Crystal, Symmetry, System, Theory, Remark, Directionally averaged hole effective mass (harmonic mean) [m₀], lab value
tin(IV) sulfide, -, sheet, PBEsol, -, 0.448, -
In₃Ga₅P₆As₂, "R3m, no. 160", -, r2SCAN, -, 0.273, -
AlGaP2Te4Se4, P1, -, HISS, doubtful, 0.494, -
bismuth(III) telluride, "C2, no. 5", -, r²SCAN+rVV10, -, 0.321, Bi2Te3 (R-3m): hole mass = 0.21 m_e (300 K)
PbZn₅Te₆, "P3m1, no. 156", -, GLLB-SC, -, 0.368, -
ZrMoWO8, Cm, -, revTPSS, doubtful, 2.168, -
Hf₂ZrTiO₈, "Pm, no. 6", -, PBEsol, -, 2.660, -
lead metastannate, "Pm-3m, no. 221", fixed PbTiO₃ cell, r²SCAN+rVV10, -, 0.649, -